When a pair of neutral Be atoms in vacuum (head-on impact, CM-frame energies, lowest electronic state obtained) is calculated with scalar-relativistic CCSD(T) (remark: not checked against measurements), the distance of closest approach at 1000 eV is 0.1267 angstrom and the distance of closest approach at 3000 eV is 0.0567 angstrom.

We ran transition-state theory on optB88-vdW//r2SCAN+rVV10 (no better than guessing on published processes) on the initial uptake of tetrakis(ethylmethylamido)hafnium after the inhibitor butanal (100 Pa; a full layer wherever it stays) on clean Ru(0001) vs. amorphous SiO2 with 4.1 OH/nm² (precursor supplied at 10 Pa) (remark: r2SCAN+rVV10 missed its lab check on sticking probabilities; first steps on ideal surfaces, not a film's selectivity; one patch of a glass that a learned potential made; the slab has a lower form; this approach missed its lab check on selectivity; uptake on Ru(0001) may be too high; uptake on SiO2 may be too high) and found that its log10 of the uptake rate ratio of Ru(0001) to SiO2 at 150 °C is -13.4, its log10 of the uptake rate ratio of Ru(0001) to SiO2 at 250 °C is -12.9 and its log10 of the uptake rate ratio of Ru(0001) to SiO2 at 350 °C is -12.5.

When In on Hf's site next to Si on Hf's site in monoclinic HfO2 (P21/c) (charge -1, C1 symmetry) is calculated with r2SCAN, the interatomic distance d_Si–O from the defect Si, averaged over 2 adjacent O atoms is 1.647 angstrom and the total magnetic moment (spin contribution) is 0 Bohr magnetons.

We ran RPBE on a single adsorbed tantalum atom on the uncovered (100) facet of c-TaN in its distorted geometry (non-reacted adsorption configuration) (remark: the same calculation in r2SCAN+rVV10 missed its lab check; rests on an intact structure that is metastable against reacting with the surface; a soft, vacancy-free slab, unlike the real crystal) and found that its atomic binding energy to the surface, referenced to the atom in vacuum (positive if bound) is 4.32 eV.

When an unsupported 3-cation-layer (111) slab cleaved from ferroelectric o-ZrO2 (Pca21) (polarization along c, per 46 Å² cell: 4 H2O on each side, 1 H⁺ removed from the positive side and added to the negative side) is calculated with r2SCAN+rVV10 (remark: not checked against measurements), the surface stress σs parallel to the 7.17 Å side of the cell (+ tensile, − compressive) is 0.05 N/m, the tension-positive surface stress at right angles to the cell's 7.17 Å side is 0.35 N/m and the absolute in-plane shear surface stress parallel to the 7.17 Å cell edge is 0.31 N/m.

We ran r2SCAN molecular dynamics on the recoil ejection of Cu from the surface of bare Cu(111) slab (outward impulse perpendicular to the surface on the uppermost Cu atom with 9 Cu–Cu bonds to the slab, recoil energy 5.187 eV, 0 K cell of area 0.66 nm², single simulation) (remark: may be off, as the trajectory didn't conserve energy well) and found that its peak pull-back force F_max(Cu) is 1.86 eV/Å, its Cu rise at F_max is 1.81 angstrom, its angle between the flight direction and the surface normal as the Cu comes clear is 1 degrees, its lateral KE of the ejected Cu as it comes clear is 0.00 eV, its kinetic energy Ek of the slab as the copper atom comes free of the surface is 0.21 eV and its maximum substrate atom displacement at the moment of Cu escape is 0.15 angstrom.

We ran ωB97M-V//ωB97X-D3(BJ) on the gas-phase dissociative ionization e⁻ + SeH(OiPr) → Se(OiPr) + H⁺ + 2 e⁻ (remark: not checked against measurements) and found that its thermodynamic threshold (T = 0 K) is 16.34 eV.

We ran ωB97M-V//ωB97X-D3(BJ) on gaseous Mo(CO)2(NO)⁻ (anion of: dicarbonyl(nitrosyl)molybdenum) and found that its spin multiplicity of the ground state is 1.

When the gas-phase dissociative ionization e⁻ + GaF3(SMe2) → GaF3⁺ + Me2S + 2 e⁻ is calculated with PBE0-D3(BJ)//ωB97X-D3(BJ) (remark: not checked against measurements), the thermodynamic threshold (T = 0 K) is 15.02 eV.

When the gas-phase dissociative ionization e⁻ + SnBr → Sn + Br⁺ + 2 e⁻ is calculated with PBE0-D3(BJ)//ωB97X-D3(BJ) (remark: not checked against measurements; an atom's spin-orbit lowering may be too small), the thermodynamic threshold (T = 0 K) is 15.15 eV.

When Al substituting for Sn (AlSn) in tetragonal rutile tin dioxide (-1 charge state, excluding phonon scattering by free carriers, isotropic average) is calculated with PBEsol (partly with r2SCAN force constants) + T-matrix and Boltzmann transport (remark: the same calculation in r2SCAN missed its lab check on dopants that give free carriers; the defect's scattering is probably a little low), the lattice thermal conductivity at 300 K for a defect concentration of 1 × 10¹⁷ cm⁻³ is 38.4 W/(m·K), the lattice thermal conductivity at 300 K for a defect concentration of 1 × 10¹⁸ cm⁻³ is 38.3 W/(m·K), the lattice thermal conductivity κl (300 K, 1e19 defects/cm³) is 37.4 W/(m·K), the κ_latt(300 K) at a defect concentration of 1×10²⁰ cm⁻³ is 31.7 W/(m·K) and the κ_lat(300 K) at a defect concentration of 1×10²¹ cm⁻³ is 17.1 W/(m·K).

When a Ga atom (neighbours O at 1.89, 1.92, 1.96, 2.03 and 2.06 Å; nearest metal In at 3.09 Å; 2.54 Å from the defect) at interstitial H (charge +1; as a hydroxyl; nearest metals Ga at 2.5 Å, Ga at 2.7 Å, In at 2.7 Å, In at 2.7 Å and Ga at 2.8 Å) in amorphous InGaO_x (In/Ga = 1/1) is calculated with HSE06 ΔSCF on r2SCAN geometries (remark: not checked against measurements; a learned potential made the glass; without the cell's charged background, about 0.2 eV higher per unit of positive charge), the Ga 2p binding energy relative to the average for gallium in the defect-free film is 0.56 eV.

We ran r2SCAN+rVV10 on an Ar interstitial defect (Ar_i) in InAs (indium arsenide) and found that its argon Bader net charge at a total defect charge of 0 is -0.14 e.

When the decomposition of surface-bound CCO to surface-bound C2 and oxygen adatom on Ru(10-11) is calculated with rev-vdW-DF2 (remark: this method missed its lab check), the energy barrier for the surface reaction from the adsorbed initial state is 1.48 eV.

We ran HSE06 + Boltzmann transport with a constant relaxation time on hexagonal Ta5Ge3B (P6_3/mcm) (structure optimized with r2SCAN) (remark: the same calculation in r2SCAN missed its lab check on Hall coefficients for a constant mean free path; a component's sign depends on the scattering that is assumed) and found that its weak-field ordinary Hall coefficient at 295 K with the magnetic field along the a axis is -6.22 ×10⁻¹⁰ m³/C, its initial slope dρ_H/dB of the ordinary Hall resistivity at 295 K for B ∥ c (negative if electron-like) is -3.07 ×10⁻¹⁰ m³/C and its ordinary ⟨RH⟩ (295 K, B → 0, orientation average) is -5.17 ×10⁻¹⁰ m³/C.

When Ni(iPr-amd)2 adsorbed on Al/Ni-terminated NiAl(110) precovered with 7.3 CH3 per nm² (1.64 nm² cell, iPr-amd: N,N'-diisopropylacetamidinate) is calculated with r2SCAN+rVV10//rev-vdW-DF2 (remark: the same calculation in rev-vdW-DF2 missed its lab check on clean surfaces; it binds differently on the clean surface), the change in adsorption energy relative to the clean surface (positive = weaker binding) is 1.00 eV.

We ran LAK on r2SCAN geometries on an O atom (bonded to 2 In, 1 Ga and 1 Zn; 2.49 Å from the defect) at an O vacancy holding two H (charge +2; as one H on metal and a hydroxyl; the missing O was bonded to 2 In and 1 Ga; nearest metals Ga at 1.7 Å, In at 2.0 Å, In at 2.4 Å, Ga at 3.3 Å and Zn at 3.8 Å) in low-density a-InGaZnO4 model with ρ = 4.75 g·cm⁻³ (remark: such values missed their lab check; a learned potential made the glass) and found that its C_Q (e²qQ/h) of ¹⁷O is 2.98 MHz.

We ran transition-state theory on r2SCAN+rVV10 on the reaction NH2* + pyrrole → NC4H4* + NH3 on amorphous Si3N4 with 4.3×10¹⁴ cm⁻² NH2 and 4.3×10¹⁴ cm⁻² NH (1.16 nm² periodic slab, gas held at 10 Pa) (remark: this method missed its lab check on sticking probabilities; its edge-sharing tetrahedra may be unusually reactive; one patch of a glass that a learned potential made; the slab has a lower form; with estimated vibrations) and found that its Arrhenius activation energy at 250 °C, relative to the adsorbed state is 1.65 eV, its log10 of the prefactor of the reaction from the adsorbed state in s⁻¹ at 250 °C is 11.6, its log k (base 10, k in s⁻¹) for the surface reaction from the adsorbed state at 250 °C is -4.3, its base-10 logarithm of the reverse rate coefficient in s⁻¹ at 250 °C is -0.6 and its log10 of the fraction of impinging molecules that react at 250 °C is -13.8.

We ran BEEF-vdW on rescaled rev-vdW-DF2 geometries on P in place of one Mo atom in the top plane of the Mo(100) surface (remark: the same calculation in rev-vdW-DF2 missed its lab check on pure metals; metastable, as the impurity lies lower away from the site) and found that its ΔE_sub (P from PH3(g) − 3/2 H2(g), Mo to Mo(s)) is -2.24 eV and its E_seg (vs. equivalent site 4.6 Å deep, negative when this site is preferred) is -2.55 eV.

We ran r2SCAN+rVV10 on rescaled r2SCAN geometries on Cl hopping between interstitial positions in tetragonal CuAl2 (copper dialuminide) (I4/mcm) (remark: not checked against measurements) and found that its [001] migration barrier ΔE_mig without zero-point vibrational energy (ZPVE) is 1.13 eV and its diffusion barrier along [001] with r2SCAN zero-point correction is 1.12 eV.

We ran r2SCAN on Cl substituting for F (ClF) in fluorite calcium fluoride and found that its chlorine Bader net charge at a total defect charge of +4 is 1.27 e, its chlorine Bader net charge at a total defect charge of +2 is 0.31 e, its chlorine Bader net charge at a total defect charge of +1 is -0.24 e and its chlorine Bader net charge at a total defect charge of 0 is -0.74 e.

We ran ωB97M-V//ωB97X-D3(BJ) on the gas-phase ion-pair formation e⁻ + SiMe2(OEt)2 → SiMe2(OEt)⁺ + OEt⁻ + e⁻ (remark: not checked against measurements) and found that its thermodynamic threshold (T = 0 K) is 9.40 eV.

When Ba:ZrO2 in the antipolar Pbca phase, 3.12 cation% Ba, with compensating V_O on 1.56% of O sites (Zr31BaO63 SQS supercell, one configuration, matched to the polar phase's (111) plane at -1% biaxial strain, own lowest-energy orientation) is calculated with PBEsol (remark: not checked against measurements), the shortest pseudocubic lattice parameter is 5.019 angstrom, the middle pseudocubic lattice parameter is 5.089 angstrom and the largest of the three pseudocubic cell lengths is 5.251 angstrom.

We ran rev-vdW-DF2 on the reaction CH3NC* + O* → CH2NC* + OH* on the Co(0001) surface (remark: this method missed its lab check) and found that its activation energy relative to the separately adsorbed reactants is 1.14 eV.

When an O vacancy decorated with NH near the interface of amorphous HfO2 on amorphous In2O3 (in the amorphous In2O3, 1.3 Å away from interface 1) is calculated with HSE06 (remark: one site in one model; a nearby site is lower; a lower state of another sort isn't counted; a lower structure may be missing; not checked against measurements), the NH binding energy Eb (vs. free radical, EF at the a-In2O3 CBM, positive = bound) is 1.83 eV.

We ran r2SCAN+rVV10 on wurtzite Al0.67Sc0.33N with La on 16.7% of the cation sites ((0001) film at -1% biaxial strain, one quasi-random Al24Sc16La8N48 cell, lowest unconstrained path found for polarization reversal in 48 formula units) (remark: not checked against measurements) and found that its activation barrier for ferroelectric switching is 36.5 meV per formula unit.

We ran PBE0-D3(BJ)/SMD//B3LYP-D4 with no outer waters on the aqueous conversion of [Mn(C3H4N2)(H2O)5]²⁺ (octahedral, sextet, ligand bound by 1 ring N, protonated at ring N) to [Mn(C3H4N2)(H2O)4]²⁺ (trigonal bipyramidal, sextet, ligand bound by 1 ring N, protonated at ring N) (balanced by liquid water; ligand, in any protonation state: pyrazole) (remark: not checked against measurements) and found that its Gibbs energy change under standard-state conditions at 25 °C is 14.7 kJ mol⁻¹.

When N on the O sublattice at the 180° domain boundary on (010) in polar orthorhombic HfO2 (Pca2_1, No. 29) (DW type: locally Pbca with tetragonal pattern inverted and no polar-layer offset, charge: -1, defect position in nonpolar parent cell: (0.25, 0.75, 0.25), site: 3-fold O, DW area per defect: 53 Å², DW motion: O through the cation plane) is calculated with HSE06 on r2SCAN+rVV10 geometries (remark: not checked against measurements), the domain-wall motion barrier without the defect, for the same wall area is 0.930 eV.

We ran PBE0-D3(BJ)//ωB97X-D3(BJ) on gaseous GaCl(NMe2)2 (name: chlorobis(dimethylamido)gallium) (remark: not checked against measurements) and found that its adiabatic ionisation potential (AIP) is 7.63 eV, its electron affinity E(optimized neutral) − E(optimized anion) is 0.65 eV and its vertical detachment energy of the anion is 1.89 eV.

When the reaction Ru(EtCp)2 → C14H17Ru* + H* (by C-H scission, and then H2O leaves to the gas; Ru(EtCp)2 = bis(ethylcyclopentadienyl)ruthenium) at a full inhibitor layer of acetylacetone (enol) (bound by Hacac + OH* → C5H7O2* + H2O; 2.8 per nm²) on Cu2O(100) slab with 5.6 bridge-bonded OH per nm² (native Cu oxide model) (1.43 nm² supercell) is calculated with optB88-vdW//r2SCAN+rVV10 (remark: not checked against measurements), the TS energy relative to separated reactants is 2.11 eV, the Ea from the adsorbed state is 2.94 eV, the ETS(inhibited) − ETS(uninhibited), each at its best site is 1.62 eV, the reaction energy to the adsorbed products, relative to the separated reactants is 1.40 eV and the reaction energy between isolated reactants and isolated products is 2.94 eV.

We ran PBE0-D3(BJ)//ωB97X-D3(BJ) on the process HCHO(g) + e⁻ → CH2(g) + O⁺(g) + 2e⁻ (remark: not checked against measurements) and found that its thermodynamic threshold (T = 0 K) is 21.31 eV.

We ran HSE06//r2SCAN+rVV10 on (0001) surface of fluorinated α-Al2O3, 15.3 bridging fluorine atoms per nm², with a further 0.7 HF per nm² adsorbed (1.37 nm² surface cell) and found that its E_VBM − E_vac of the slab is -10.64 eV and its vacuum-aligned CBM energy of the slab is -1.93 eV.